tetragonal AgZn₂Al (space group I-4m2); r²SCAN; (ρλ)_ab 7.329 10⁻¹⁶ Ω m²; bulk resistivity × MFP, c direction 9.406 10⁻¹⁶ Ω m²
trigonal LaPtBiO₆ (space group P312); HSE06; atomic volume 14.5 A^3/atom
1T-TiS₂, +1.2% shear strain between [1-100] and [11-20]; HSE06+D3(BJ); calculated minimum direct band gap 0.987 eV; strain energy Es 0.577 meV/atom; τ 0.857 GPa
tetragonal LaPtIrGe₂ (space group I-4m2); SevenNet-0 (machine-learned potential) (remark: without LO-TO splitting); maximum zone-center phonon frequency (no LO-TO splitting) 205 1/cm
In5Ga2As3P4 (space group R3m); r²SCAN; calculated E_gap 0.38 eV
orthorhombic HfNb₅Pd₂ (space group Immm), +1% biaxial strain in the (100) plane; PBEsol; softest optical mode frequency at q = 0 (negative if unstable) 55.52 1/cm
cubic ScZrMo₄ (space group F-43m); PET-MAD-S 1.6 (machine-learned potential); enthalpy of formation -0.11 eV/atom
hexagonal Au₂Sb (space group P6₃/mmc); HSE06; calculated E_gap 0.00 eV
orthorhombic GaO (space group Imm2), -1% uniaxial strain along [010]; PBEsol; softest optical mode frequency at q = 0 (negative if unstable) 146.6 1/cm; average ε∞ 4.559; zero-frequency electronic refractive index (directional average) 2.135
tetragonal SrIn₂ (space group P4/nmm); PBEsol; electron-phonon resistivity at 300 K 31.8 μΩ-cm
trigonal CoCu₂In₂ (space group P3m1), at 4 GPa; r²SCAN; DOS within ~0.2 eV of EF 0.401 states/eV per atom
monoclinic MnAu₄ (space group C2/m); HISS (remark: not the ground state); atomic volume 17.4 A^3/atom
orthorhombic Y₂Zr₂Ir₄AlGa (space group C222); r²SCAN; DOS within ~0.4 eV of EF 0.657 states/eV per atom; highest Gamma-point phonon wavenumber of the calculated cell 356.6 1/cm
tetragonal AuAg₄ (space group I4/m); HSE06; DOS within ~0.2 eV of EF 0.213 states/eV per atom
orthorhombic K₂Pt₃Se₄ (space group Fmmm); HSE06; electron band mass 0.55 mₑ
alpha′-Ag3In (space group Pm-3m), +1% uniaxial strain along [111], other dimensions held; WC; DOS within ~0.2 eV of EF 0.301 states/eV per atom; Fermi-surface average of vF 12.15 10⁵ m/s